Simulation summary

[PBEsol ΔSCF on r2SCAN+rVV10 geometries] amorphous HfO2 with 6.7 F per nm², surface Hf atom (bonded to 5 O and F; 4.0 Å below the adsorbate-free surface's top heavy atom) beside reacted SiCl4 (split into Cl3Si (on O) and Cl (on Hf)), coverage 0.84 per nm² (remark: its lab check passed, but had no case like this; one small patch, and a learned potential made the glass; the surface is metastable, as it has a lower form; its calibration, in a metal, may not carry over; other products may be lower; less sure for a transition metal in a compound): Hf 4f7/2 core-level binding energy (CLBE, from the surface's pre-adsorption vacuum level, aligned to one measured peak) = 22.16 eV